DFT results

Calculations on Ga7N3As3Sb (space group Imm2) with PET-OMAD-S (machine-learned potential) yield a formation energy of -0.1 eV per atom.
Calculations on CoRuZr$_{2}$ (space group No. 166) with r2SCAN meta-GGA (remark: not the ground state) yield a formation energy of -0.5 eV per atom.
With GGA-PBEsol, we obtain for Ti5V (space group Amm2) a formation energy of 0.1 eV per atom.
Calculations on MgPb$_{2}$S$_{4}$Sn (space group No. 25) with HSE06 hybrid DFT (remark: doubtful: it includes the strain energy of another functional's geometry) yield a formation energy of -0.7 eV per atom.
Calculations on FO$_{3}$Pb$_{2}$Sc (space group No. 129) with r2SCAN meta-GGA yield a formation energy of -2.4 eV per atom.
Calculations on In3Y4BN8 (space group P3m1) with PET-OMAD-S (machine-learned potential) yield a formation energy of -0.7 eV per atom.
With rev-vdW-DF2, we obtain for Bi$_{3}$S$_{3}$Te$_{2}$ (space group No. 139) a formation energy of -0.1 eV per atom.
With HSE06 hybrid DFT, we obtain for FeInRuV (space group No. 216) a formation energy of 0.1 eV per atom.
Calculations on Ag$_{4}$Ba$_{2}$BiSn$_{3}$ (space group No. 115) with GGA-PBEsol yield a formation energy of -0.4 eV per atom.
With PET-MAD-S 1.6 (machine-learned potential), we obtain for wurtz-stannite Ag$_{2}$CdGeS$_{4}$ a formation energy of -0.5 eV per atom.
With HSE06 hybrid DFT, we obtain for Mg$_{3}$O$_{6}$Sc$_{2}$ (space group No. 160) a formation energy of -3.1 eV per atom.
With MACE-MPA-0 (machine-learned potential), we obtain for CoNiPd (space group No. 44) a formation energy of 0.1 eV per atom.
With WC, we obtain for ZrTi2C (space group Cmmm) (remark: doubtful: it includes the strain energy of another functional's geometry) a formation energy of -0.5 eV per atom.
With RPA@r2SCAN, we obtain for LiScSe$_{2}$ (space group No. 156) (remark: doubtful: it includes the strain energy of another functional's geometry) a formation energy of -1.8 eV per atom.
Calculations on F$_{6}$Rb$_{2}$RuTl (space group No. 225) with SevenNet-l3i5 (machine-learned potential) yield a formation energy of -2.2 eV per atom.
Calculations on AgAuHg$_{4}$Zr$_{2}$ (space group No. 38) with SOGGA yield a formation energy of -0.2 eV per atom.